First-principles data

## CdMg2O4Zn (space group P3m1), neutral lithium interstitial, relative to the pure elements, supercell of 32 atoms
MACE-MPA-0 (machine-learned potential) results
formation energy E_f: -0.7 eV

## CdH2O2 (space group P-3m1), neutral missing oxygen atom, -1.6% biaxial strain in the (0001) plane of the ordered structure, 45-atom supercell, referenced to the pure elements
PBE+D3(BJ) results
formation energy E_f: 3.3 eV

## GeMoSi3W (space group Amm2), neutral molybdenum-on-germanium antisite defect, relative to the pure elements, supercell of 36 atoms
DFT-PBEsol results
formation energy E_f: 3.0 eV

## Ag2O3 (space group Fdd2), neutral O vacancy (3-fold site), 30-atom cell, Ag-rich
PET-OMat-S (machine-learned potential) results
formation energy E_f: 0.8 eV

## AuHf2 (space group I4/mmm), neutral hydrogen interstitial, in-plane strain: -0.75% biaxial, plane: (001), cell size: 27 atoms, μ_Hf at the Hf-rich limit
PET-OMAD-S (machine-learned potential) results
formation energy E_f: -0.6 eV

## S3SeTaW (space group P3m1), neutral selenium-on-tantalum antisite defect, relative to the pure elements, supercell of 24 atoms
SevenNet-l3i5 (machine-learned potential) results
remark: doubtful: it includes the strain energy of another functional's geometry
formation energy E_f: 5.5 eV

## TiP-type zirconium monoarsenide, neutral arsenic-on-zirconium antisite defect, 32-atom cell, Zr-rich growth conditions
DFT (LDA) results
remark: doubtful: it includes the strain energy of another functional's geometry
formation energy E_f: 6.0 eV

## Mo2Se3Te (space group P-3m1), neutral Mo vacancy (next to 6 Se), 36-atom cell, from the pure elements
PBE+D3(BJ) results
formation energy E_f: 5.4 eV

## Ge5S2Te3 (space group Cm), neutral missing tellurium atom (site 1 of 3), relative to the pure elements, supercell of 30 atoms
RPBE results
remark: doubtful: it includes the strain energy of another functional's geometry
formation energy E_f: 1.4 eV

## LiSb (space group P4/mmm), neutral antimony-on-lithium antisite defect, 32-atom cell, Li-rich growth conditions
DFT (r2SCAN) results
remark: doubtful
formation energy E_f: 3.1 eV

## AlGaInP3 (space group P3m1), neutral gallium-on-aluminum antisite defect, relative to the pure elements, supercell of 24 atoms
DFT-PBE results
formation energy E_f: 0.4 eV

## zirconium(III) nitride (space group P63/mmc), neutral hydrogen interstitial, 36-atom cell, Zr-rich growth conditions
DFT-PBE results
formation energy E_f: 0.7 eV

## GeSi3Sn2 (space group P3m1), neutral germanium interstitial, relative to the pure elements, supercell of 24 atoms
DFT (LDA) results
remark: doubtful: it includes the strain energy of another functional's geometry
formation energy E_f: 2.9 eV

## FePt3 (space group P4/mmm), neutral nitrogen interstitial, 32-atom cell, Pt-rich growth conditions
DFT-PBE results
formation energy E_f: 2.9 eV

## τ-B6Ni23, neutral missing nickel atom (next to 4 Ni), 29-atom cell, B-rich growth conditions
PET-OMat-S (machine-learned potential) results
formation energy E_f: 0.7 eV

## SnGe3 (space group P-4m2), neutral Ge vacancy (next to 2 Ge and 2 Sn), 32-atom cell, Ge-rich
DFT (LDA) results
formation energy E_f: 1.9 eV